| Compound | Symmetry | Functional | Result |
|---|---|---|---|
| TiCoNi₄Al₄ | Cm | vdW-DF2 | N(E) within ~0.2 eV of E_F 0.481 states/eV per atom |
| TaCrN | P31m | DFT (PBEsol) | N(E) within ~0.2 eV of E_F 0.666 states/eV per atom; G_H 141.8 GPa; VRH Young's modulus 367.1 GPa; second-order elastic constant C11 476.4 GPa; second-order elastic constant C12 199.2 GPa; second-order elastic constant C13 223.9 GPa |